First-principles data

Task: estimate the HISS result for Zn on Hf's site near the interface of amorphous HfO2 on amorphous InGa3Zn2O8 (5.6 Å into the amorphous HfO2 from interface 2, at a site bonded to 7 O) (remark: one site in one model; includes a wider rearrangement of the stack; involves a charge at which the stack's own anions bond to each other; not converged with the cell's size; the same calculation in HSE06 missed its lab check).
Answer: transition level above valence band of amorphous InGa3Zn2O8 (+2/0) 1.35 eV and transition level above valence band of amorphous InGa3Zn2O8 (0/-2) 1.88 eV

Q: What does r²SCAN give for interstitial O near the interface of amorphous Al2O3 on amorphous InGa3Zn2O8 (0.8 Å into the amorphous InGa3Zn2O8 from interface 1, bonded to 1 O + 1 Zn at charge +1, bonded to 1 Al + 1 Ga + 1 Zn at charge -2) (remark: one site in one model; a metastable level in HSE06; the glass itself may hold the carrier; includes a wider rearrangement of the stack; the defect moves or rebonds away from this site; its depth differs with its charge; the same calculation in HSE06 missed its lab check)?
A: The transition level above valence band of amorphous InGa3Zn2O8 (0/-1) is 1.60 eV.